First-principles data

Task: estimate the transition-state theory on HSE06-D3(BJ)//r²SCAN+rVV10 result for the etch step *Al + *OH + HF(g) → *Al-F + H2O(g) (HF turning OH into H2O) on AlN(0001) with every outermost Al singly capped (OH:H2O = 3:1) (cell area 1.00 nm²) (remark: not checked against measurements; other bonds change too; the polar slab has an unscreened field; the surface is metastable, as it has a lower form).
Answer: log10 of the rate constant (s⁻¹) from the adsorbed state at 25 °C 2.0, log10 of the rate constant (s⁻¹) from the adsorbed state at 250 °C 6.4 and log10 of the rate constant (s⁻¹) from the adsorbed state at 600 °C 8.7

Task: estimate the r²SCAN+rVV10//rev-vdW-DF2 result for SiBrCl3 adsorbed on Si-terminated ZrSi2(021) (axes c < a < b) (remark: the same calculation in rev-vdW-DF2 missed its lab check on binding energies).
Answer: ΔG_ads (harmonic approximation, 200 °C, 10 Pa) 0.84 eV, ΔG_ads (harmonic approximation, 300 °C, 10 Pa) 1.09 eV and ΔG_ads (harmonic approximation, 400 °C, 10 Pa) 1.33 eV

Q: What does ωB97M-V//r²SCAN+rVV10 give for the reaction Ni* + 2 Cl* + 2 NH3(g) → NiCl2(NH3)2(g) at the added Ni atom (originally bonded to 4 Cl) on NiCl2(10-14) carrying one additional NiCl2 formula unit (cell area 1.44 nm²) (remark: not checked against measurements; another spin state is close in energy)?
A: The overall ΔE per removed atom is -0.82 eV.

Q: What does rev-vdW-DF2 give for the band of the antisymmetric C-H stretch of CH3 bonded to C (2 modes per cell) at the reacting site after the step O-H* + Si(nPr)Cl3 → O-Si(nPr)Cl2* + HCl on amorphous SiO2 with a surface OH density of 4.1 nm⁻² (simulation cell of 1.5 nm²) (remark: not checked against measurements; one small patch, and a learned potential made the glass; the product may have lower forms)?
A: The IR intensity per cell with the field normal to the surface is 18 km/mol.

Q: What does rev-vdW-DF2 give for the loss of one H atom from adsorbed CH2OH to the Al/Rh-terminated RhAl(110) surface, leaving CHOH* and H* (remark: this method missed its lab check)?
A: The reaction barrier measured from the adsorbed reactant is 0.65 eV.

Q: What does HSE06 hybrid DFT give for a substitutional La impurity at the Pb site in lead zirconium titanium oxide Pb2ZrTiO6 (No. 160) (Wyckoff 3a site with 9 O neighbours, mean distance 2.77 Å, chemical potentials set to the elemental phases) (remark: a lower state may be missing; a hybrid suits this metal reservoir poorly; not checked against measurements)?
A: The defect formation energy with EF halfway between the VBM and CBM is -6.20 eV, the equilibrium charge state for a mid-gap Fermi level is 1 e, the charge-state +1 formation energy (EF at the VB maximum) is -8.17 eV and the charge-state 0 formation energy (EF at the VB maximum) is -4.89 eV.

Task: estimate the r²SCAN ΔSCF on r²SCAN+rVV10 geometries result for a surface W atom (bonded to 10 W, and to 2 C and Pt of the adsorbate; 0.1 Å above the adsorbate-free surface's top heavy atom) beside reacted Pt(MeCp)Me3 (split into C8H13Pt (on W) and CH3 (on W)) on clean W(110) (surface concentration Γ = 0.88 nm⁻²) (remark: its lab check passed, but had no case like this; other products may be lower).
Answer: EB(W 4f7/2) (EF = 0, calibrated to one experimental line) 31.40 eV, binding energy offset of the tungsten 4f7/2 photoemission peak from the substrate's own peak 0.01 eV, initial-state term of ΔEB(W 4f7/2) relative to the substrate line 0.13 eV and core-hole screening contribution to the W 4f7/2 BE shift relative to the substrate signal -0.12 eV

Task: estimate the r²SCAN on HSE06 geometries result for a pair made of a H interstitial and an O-site vacancy in monoclinic ZrO2 (charge -2, spin 1/2, on the O site with 4 Zr at a mean 2.21 Å, about C1 symmetry, nucleus: Zr with 1 H at 1.98 Å and 6 O at 2.12 to 2.31 Å, 3.28 Å from the atom with the most spin) (remark: hardly checked against measurements for such a metal; the orbital term is left out, and may be large; the isotropic part lacks core polarization; in a test radical the isotropic part was over 25% off the all-electron value).
Answer: axial hyperfine parameter b of ⁹¹Zr (defined by A∥ = a + 2b) -5.35 MHz

Q: What does DFT (PBEsol) give for vacancy-assisted diffusion of substitutional Al on B sites in zinc-blende BN (path: the lowest for long-range travel, charge -3) (remark: a rival form or path lies close; not checked against measurements)?
A: The lowest eigenvalue of the saddle-point elastic dipole tensor relative to the orientation-averaged ground state (positive for lattice expansion) is -7.9 eV, the middle eigenvalue of ΔP = P_saddle − ⟨P_ground state⟩, with ⟨ ⟩ the average over orientations (positive for lattice expansion) is -4.4 eV and the ΔP_max, largest principal elastic dipole of the transition state after subtracting the orientation-averaged ground-state dipole (positive for dilatation of the crystal) is 14.3 eV.

Task: estimate the RPBE on r²SCAN+rVV10 geometries result for a shorted capacitor of wurtzite Al0.67Sc0.33N (0001) between Pt(111) electrodes (8 cation planes thick, ordered alloy with zigzag chains of the rarer cation, fcc Pt strained to fit the film, single domain, with 1 N added for each outermost cation at its top interface, polarized away from the top interface) (remark: not checked against measurements; an interface reacted).
Answer: out-of-plane internal field E_int in the film (positive if parallel to the polarization) -0.7 MV/cm

Q: What does r²SCAN ΔSCF on HSE06 geometries give for a Si atom (bonded to 3 Si at 2.36 to 2.51 Å; 2.1 Å from the defect's centre; 4.4 Å into the Si from the interface) at a Si vacancy (charge 0; 4.8 Å into the Si from the interface) in a stack of SiO2 on Si(110) (remark: atoms' shifts narrowly missed their lab check; one small model of the interface; the frozen core made Si's shifts 12% too large in test molecules)?
A: The ΔBE (Si 2p, same atom, with defect minus without) is 0.14 eV.

Task: estimate the ωB97M-V/SMD//B3LYP-D4 result for the first transition state in the aqueous cleavage of the Si-Si bond of Si(SiH3)2(OH)-SiH3 (a cluster model of silicon) by H2F3⁻ (3 further explicit waters, etchant at 1 mol/L, associative path; at this point: Si-F forms and 2 H transfers).
Answer: Wiberg bond index (WBI) for the Si-Si bond to the departing group 0.95, q_IAO(central Si) 0.62 e, partial charge on the leaving silicon from intrinsic atomic orbital analysis 0.38 e and Wiberg bond order (WBO) of the forming silicon–fluorine bond 0.17